First-principles data

Q: What does DFT-HSE06 give for Ba on Sb's site in BiSbTe3 in P2/m (an ordered alloy)?
A: The nearest-neighbour Ba–Te distance, charge state -1 is 3.33 Å and the off-center displacement of Ba (charge state -1) is 0.11 Å.